DFT results

Q: What does EAM (force field) give for the (1 1 0) face of WPd3Cu2 in P4/mmm, #123 (5.9 Å thick)?
A: The surface formation energy is 1.7 J/m2.

Task: estimate the WC result for the (1 0 0) face of LaZrNbN3 in P21/m, #11 (11.2 Å thick) (remark: doubtful: it includes the strain energy of another functional's geometry).
Answer: surface formation energy 2.3 J/m2

Q: What does r²SCAN give for the (1 0 0) face of BeZn3S4 in I-42m, #121 (7.8 Å thick)?
A: The surface formation energy is 1.5 J/m2.

Task: estimate the PBEsol result for the (1 1 0) face of TiIr2In in P4/mmm, #123 (4.2 Å thick).
Answer: surface formation energy 2.0 J/m2

Task: estimate the r2SCAN+D3(BJ)-ATM result for the (11-20) face of RbLiPdF6 in P312, #149 (7.9 Å thick).
Answer: surface formation energy 1.0 J/m2

Task: estimate the PBEsol result for the (1 0 1) face of cesium hydrogen sulfide in I4/m, #87 (6.0 Å thick).
Answer: surface formation energy 0.2 J/m2

Task: estimate the PBEsol+D3 result for the (11-20) face of CsZnAs in P-6m2, #187 (4.2 Å thick) (remark: doubtful: it includes the strain energy of another functional's geometry).
Answer: surface formation energy 0.5 J/m2

Q: What does r2SCAN-L give for the (100) surface of Ga5P2Sb3 in Imm2 (8.3 Å film) (remark: doubtful: it includes the strain energy of another functional's geometry)?
A: The surface formation energy is 0.6 J/m2.

Q: What does PBEsol give for the (0 0 1) face of sodium perrhenate in I41/a, #88 (8.7 Å thick)?
A: The surface formation energy is 0.2 J/m2.

Task: estimate the LDA result for the (101) surface of TiZn in P4/mmm (9.0 Å film) (remark: doubtful: it includes the strain energy of another functional's geometry).
Answer: surface formation energy 2.1 J/m2

Task: estimate the r²SCAN result for the (11-20) face of AuIn2Sn2Sb in R-3m, #166 (10.8 Å thick).
Answer: surface formation energy 0.3 J/m2

Q: What does r²SCAN give for the (0 0 1) face of ZrTaN3 in Pnma, #62 (12.0 Å thick)?
A: The surface formation energy is 3.0 J/m2.

Q: What does SOGGA give for the (11-20) surface of YScCSe in P63mc (9.0 Å film) (remark: doubtful: it includes the strain energy of another functional's geometry)?
A: The surface formation energy is 1.5 J/m2.

Task: estimate the MACE-MPA-0 (machine-learned potential) result for the (1 0 0) face of HfZrSn in Pnma, #62 (11.7 Å thick).
Answer: surface formation energy 1.5 J/m2

Q: What does PET-OMat-S (machine-learned potential) give for the (1 0 0) face of Sc2Co2Zn in Immm, #71 (9.8 Å thick)?
A: The surface formation energy is 1.5 J/m2.

Q: What does PBEsol give for the (1 1 0) face of B2NP in Pmc21, #26 (5.0 Å thick)?
A: The surface formation energy is 0.1 J/m2.